Computed values

Q: What does r²SCAN give for Hf₃Si in Pm-3m, No. 221?
A: The shear modulus G is 62.9 GPa, the elastic modulus (E) is 162 GPa, the Poisson's ratio is 0.29, the ρ is 12.2 g/cc, the incompressibility K is 127 GPa and the elastic anisotropy (universal index) is 1.3.

Task: estimate the r2SCAN+rVV10 result for PtTiS4 in C2/m.
Answer: shear modulus G 23.9 GPa, elastic modulus (E) 59.7 GPa, Poisson's ratio 0.25, ρ 5.29 g/cc, incompressibility K 29.9 GPa and elastic anisotropy (universal index) 4.5

Q: What does r²SCAN give for La₂Pd₈As in Amm2, No. 38?
A: The shear modulus G is 37.4 GPa, the elastic modulus (E) is 102 GPa, the Poisson's ratio is 0.36, the ρ is 9.60 g/cc, the incompressibility K is 125 GPa and the elastic anisotropy (universal index) is 0.34.

Q: What does r2SCAN+U+rVV10 give for Cs₃CoBr₅ in I4/mcm, No. 140?
A: The shear modulus G is 8.4 GPa, the elastic modulus (E) is 21.1 GPa, the Poisson's ratio is 0.26, the ρ is 4.19 g/cc, the incompressibility K is 14.3 GPa and the elastic anisotropy (universal index) is 0.77.

Task: estimate the r²SCAN result for IrB₃ in P-6m2, No. 187.
Answer: shear modulus G 133 GPa, elastic modulus (E) 348 GPa, Poisson's ratio 0.31, ρ 11 g/cc, incompressibility K 294 GPa and elastic anisotropy (universal index) 0.28

Task: estimate the r²SCAN result for W₃FeB₄ in Pmm2, No. 25.
Answer: shear modulus G 199 GPa, elastic modulus (E) 495 GPa, Poisson's ratio 0.24, ρ 13.6 g/cc, incompressibility K 322 GPa and elastic anisotropy (universal index) 0.11

Task: estimate the r2SCAN+rVV10 result for CuP₄Se₃Cl in P2₁/c, No. 14.
Answer: shear modulus G 7.1 GPa, elastic modulus (E) 18.5 GPa, Poisson's ratio 0.31, ρ 3.53 g/cc, incompressibility K 16.3 GPa and elastic anisotropy (universal index) 6.1

Task: estimate the r²SCAN result for HfIr₄Al₃ in P4/mmm, No. 123.
Answer: shear modulus G 115 GPa, elastic modulus (E) 298 GPa, Poisson's ratio 0.29, ρ 14.7 g/cc, incompressibility K 241 GPa and elastic anisotropy (universal index) 0.33

Task: estimate the r²SCAN result for Ta₂CoIr₅ in Amm2, No. 38.
Answer: shear modulus G 176 GPa, elastic modulus (E) 446 GPa, Poisson's ratio 0.27, ρ 19.8 g/cc, incompressibility K 320 GPa and elastic anisotropy (universal index) 0.11

Q: What does r²SCAN give for CsHS₂O₇ in P-1, No. 2?
A: The shear modulus G is 5.9 GPa, the elastic modulus (E) is 15.2 GPa, the Poisson's ratio is 0.29, the ρ is 2.91 g/cc, the incompressibility K is 11.3 GPa and the elastic anisotropy (universal index) is 2.1.

Q: What does r²SCAN give for La₇NiPt₄ in Cm, No. 8?
A: The shear modulus G is 14.0 GPa, the elastic modulus (E) is 38.8 GPa, the Poisson's ratio is 0.38, the ρ is 8.60 g/cc, the incompressibility K is 54.3 GPa and the elastic anisotropy (universal index) is 1.7.

Task: estimate the r²SCAN result for CuIn in P6/mmm, No. 191.
Answer: shear modulus G 37.1 GPa, elastic modulus (E) 97.8 GPa, Poisson's ratio 0.32, ρ 8.07 g/cc, incompressibility K 88.5 GPa and elastic anisotropy (universal index) 0.28

Q: What does r²SCAN give for Ca₂Au₂Pb in P4/mbm, No. 127?
A: The shear modulus G is 22.5 GPa, the elastic modulus (E) is 59.3 GPa, the Poisson's ratio is 0.32, the ρ is 9.09 g/cc, the incompressibility K is 54.2 GPa and the elastic anisotropy (universal index) is 0.46.

Task: estimate the r²SCAN result for YZrAg in Cmcm.
Answer: shear modulus G 33.9 GPa, elastic modulus (E) 88.6 GPa, Poisson's ratio 0.31, ρ 6.71 g/cc, incompressibility K 76.0 GPa and elastic anisotropy (universal index) 0.37

Q: What does r²SCAN give for Pt₃GaB in R32, No. 155?
A: The shear modulus G is 34.8 GPa, the elastic modulus (E) is 98.3 GPa, the Poisson's ratio is 0.41, the ρ is 15.1 g/cc, the incompressibility K is 187 GPa and the elastic anisotropy (universal index) is 1.5.

Q: What does r²SCAN give for Hf₆CoGa₂ in P-62m, No. 189?
A: The shear modulus G is 67.6 GPa, the elastic modulus (E) is 172 GPa, the Poisson's ratio is 0.27, the ρ is 12.3 g/cc, the incompressibility K is 127 GPa and the elastic anisotropy (universal index) is 0.10.

Task: estimate the r²SCAN result for Zr₄BiSbAs₂ in P-6m2, No. 187.
Answer: shear modulus G 61.5 GPa, elastic modulus (E) 156 GPa, Poisson's ratio 0.26, ρ 7.71 g/cc, incompressibility K 109 GPa and elastic anisotropy (universal index) 0.94

As measured, LiCaAlF6 (P-31c) has a Young's modulus of 96 GPa (trigonal, 300 K) and a density of 2.94 g/cm³ (colquiriite, measured specific gravity).
Task: estimate the r²SCAN result for LiCaAlF₆ (lithium calcium aluminum fluoride) in P-31c, No. 163.
Answer: shear modulus G 39.0 GPa, elastic modulus (E) 99.7 GPa, Poisson's ratio 0.28, ρ 3.00 g/cc, incompressibility K 74.7 GPa and elastic anisotropy (universal index) 1.1

Q: What does r²SCAN give for Ni₂Rh₄IrPt in P4/mmm, No. 123?
A: The shear modulus G is 127 GPa, the elastic modulus (E) is 325 GPa, the Poisson's ratio is 0.29, the ρ is 14.3 g/cc, the incompressibility K is 253 GPa and the elastic anisotropy (universal index) is 0.50.

Task: estimate the r2SCAN+rVV10 result for Ba₂Sr₂Sb₃ in C2/m, No. 12.
Answer: shear modulus G 14.7 GPa, elastic modulus (E) 37.7 GPa, Poisson's ratio 0.28, ρ 4.77 g/cc, incompressibility K 27.7 GPa and elastic anisotropy (universal index) 0.71

Task: estimate the r²SCAN result for TbPdSn in Pnma, No. 62.
Answer: shear modulus G 41.0 GPa, elastic modulus (E) 108 GPa, Poisson's ratio 0.32, ρ 9.62 g/cc, incompressibility K 99.2 GPa and elastic anisotropy (universal index) 0.28

Q: What does r2SCAN+rVV10 give for C₁₇H₁₁ClO₂ in P2₁, No. 4?
A: The shear modulus G is 4.7 GPa, the elastic modulus (E) is 12.4 GPa, the Poisson's ratio is 0.32, the ρ is 1.47 g/cc, the incompressibility K is 11.1 GPa and the elastic anisotropy (universal index) is 1.9.

Task: estimate the r²SCAN result for Gd3Co3Ga in Cmcm.
Answer: shear modulus G 21.9 GPa, elastic modulus (E) 59.9 GPa, Poisson's ratio 0.37, ρ 8.64 g/cc, incompressibility K 74.1 GPa and elastic anisotropy (universal index) 0.60

Task: estimate the r²SCAN result for CuTeSe in P213.
Answer: shear modulus G 23.0 GPa, elastic modulus (E) 61.3 GPa, Poisson's ratio 0.34, ρ 6.87 g/cc, incompressibility K 62.1 GPa and elastic anisotropy (universal index) 0.54

Q: What does r²SCAN give for CaCoIr in Imma, No. 74?
A: The shear modulus G is 53.5 GPa, the elastic modulus (E) is 140 GPa, the Poisson's ratio is 0.31, the ρ is 9.54 g/cc, the incompressibility K is 120 GPa and the elastic anisotropy (universal index) is 0.23.

Task: estimate the r²SCAN result for LaYPd₄Si₄ in P4/mmm, No. 123.
Answer: shear modulus G 58.6 GPa, elastic modulus (E) 154 GPa, Poisson's ratio 0.31, ρ 7.21 g/cc, incompressibility K 134 GPa and elastic anisotropy (universal index) 0.24

Task: estimate the r²SCAN result for SrPtV₂O₈ in P-3m1, No. 164.
Answer: shear modulus G 20.6 GPa, elastic modulus (E) 57.0 GPa, Poisson's ratio 0.39, ρ 4.78 g/cc, incompressibility K 81.7 GPa and elastic anisotropy (universal index) 5.3

Task: estimate the r²SCAN result for La₂Rh₃CuP₄ in P-4m2, No. 115.
Answer: shear modulus G 63.6 GPa, elastic modulus (E) 167 GPa, Poisson's ratio 0.31, ρ 7.56 g/cc, incompressibility K 146 GPa and elastic anisotropy (universal index) 0.20

Task: estimate the r²SCAN result for Zr₁₃S₂₄ in P-1, No. 2.
Answer: shear modulus G 28.3 GPa, elastic modulus (E) 68.7 GPa, Poisson's ratio 0.21, ρ 3.82 g/cc, incompressibility K 33.3 GPa and elastic anisotropy (universal index) 2.4

Task: estimate the r²SCAN result for Hf3SnO8 in P2.
Answer: shear modulus G 82.2 GPa, elastic modulus (E) 216 GPa, Poisson's ratio 0.31, ρ 8.90 g/cc, incompressibility K 186 GPa and elastic anisotropy (universal index) 0.67

Task: estimate the r²SCAN result for GeSi₁₅ in P-1, No. 2.
Answer: shear modulus G 67.9 GPa, elastic modulus (E) 165 GPa, Poisson's ratio 0.21, ρ 2.52 g/cc, incompressibility K 95.4 GPa and elastic anisotropy (universal index) 0.22

Task: estimate the r²SCAN result for La₂Ir₃PdGe₄ in P-4m2, No. 115.
Answer: shear modulus G 35.0 GPa, elastic modulus (E) 97.3 GPa, Poisson's ratio 0.39, ρ 11 g/cc, incompressibility K 148 GPa and elastic anisotropy (universal index) 3.4